r2SCAN meta-GGA predicts that trigonal Cd$_3$HgS$_2$Te$_2$ in P3m1, #156 (+1% uniaxial strain along [0001]) has a cell length a of 4.384 angstrom, a unit-cell edge length c of 14.57 angstrom, a calculated density of 5.869 g/cm³, an average nearest-neighbor distance ⟨d$_{NN}$⟩ of 2.633 angstrom, a shortest Cd nearest-neighbour distance of 2.550 angstrom and a distance from cadmium to the furthest atom in its first coordination sphere of 2.858 angstrom.
r2SCAN meta-GGA gives orthorhombic HfZrPt$_2$Ga$_4$ in Amm2, #38 (at 4 GPa) a cell length a of 6.341 angstrom, a lattice constant b of 4.205 angstrom, a unit-cell edge length c of 9.765 angstrom, a calculated density of 11.97 g/cm³, an average nearest-neighbor distance ⟨d$_{NN}$⟩ of 2.576 angstrom and a shortest Zr nearest-neighbour distance of 2.797 angstrom.
HSE06 hybrid DFT predicts that Ca3SeC3 in Cmmm (+1% uniaxial strain along [010]) has a cell length a of 5.547 angstrom, a lattice constant b of 10.95 angstrom, a unit-cell edge length c of 4.891 angstrom, a calculated density of 2.628 g/cm³, an average nearest-neighbor distance ⟨d$_{NN}$⟩ of 2.004 angstrom and a shortest Se nearest-neighbour distance of 2.774 angstrom.
r2SCAN meta-GGA gives monoclinic MgCd$_3$S$_3$Se in Cm, #8 a cell length a of 13.84 angstrom, a lattice constant b of 4.164 angstrom, a unit-cell edge length c of 7.196 angstrom, a calculated density of 4.366 g/cm³, an average nearest-neighbor distance ⟨d$_{NN}$⟩ of 2.517 angstrom and a β (conventional cell) of 100.1 degrees.
HSE06 hybrid DFT gives Cu2CdSiSe4 in Pmn21 a cell length a of 8.044 angstrom, a lattice constant b of 6.865 angstrom, a unit-cell edge length c of 6.597 angstrom, a calculated density of 5.319 g/cm³, an average nearest-neighbor distance ⟨d$_{NN}$⟩ of 2.370 angstrom and a shortest Cu nearest-neighbour distance of 2.431 angstrom.
r2SCAN meta-GGA predicts that monoclinic La$_3$SbBiAs in C2/c, #15 (at 2 GPa) has a cell length a of 7.870 angstrom, a lattice constant b of 13.59 angstrom, a unit-cell edge length c of 7.819 angstrom, a calculated density of 6.924 g/cm³, an average nearest-neighbor distance ⟨d$_{NN}$⟩ of 3.146 angstrom and a shortest Bi nearest-neighbour distance of 3.218 angstrom.
r2SCAN meta-GGA predicts that hexagonal Cr$_3$N in P6$_3$22, #182 has a cell length a of 4.633 angstrom, a unit-cell edge length c of 4.306 angstrom, a calculated density of 7.055 g/cm³, an average nearest-neighbor distance ⟨d$_{NN}$⟩ of 1.904 angstrom, a shortest Cr nearest-neighbour distance of 1.904 angstrom and a distance from chromium to the furthest atom in its first coordination sphere of 1.904 angstrom.
r2SCAN meta-GGA gives anti-CdI2-type Ti2O in P-3m1 (+2% uniaxial strain along [1-100]) a cell length a of 2.994 angstrom, a unit-cell edge length c of 4.787 angstrom, a calculated density of 5.055 g/cm³, an average nearest-neighbor distance ⟨d$_{NN}$⟩ of 2.134 angstrom, a shortest Ti nearest-neighbour distance of 2.134 angstrom and a distance from titanium to the furthest atom in its first coordination sphere of 2.162 angstrom. In experiments on unstrained Ti2O (anti-CdI2 type, P-3m1), a = 2.96 Å (298 K). In experiments on unstrained Ti2O (hexagonal, P-3m1), the density is 5 g/cm³ (X-ray density).